formula	symmetry	case	method	result
V6O11	P-1	-	r2SCAN+U (on a learned potential's structures, which DFT didn't relax again where its forces were small, with any size correction from that potential's own relaxations)	lowest energy barrier for long-range migration of interstitial H 1.113 eV
In8Al23BP32	P-42m	-	r2SCANh	formation energy -0.63 eV per atom
Ba2IrO3	Immm	-	r²SCAN	formation energy -2.12 eV per atom
LiMn2I6	C2/m	face: (0 0 1)	r2SCAN+rVV10, with faces that a learned potential relaxed and DFT didn't	nanoparticle formation energy ΔEf at a size of 5 nm, using slab models relaxed only with a machine-learned interatomic potential -0.765 eV per atom